r2SCAN gives Ca2Zn3AlGe4 (P-4m2) a CIE L* of 77, a CIELAB a* of 0.00, a b* value of -4 and a C* value in CIELAB color space of 4.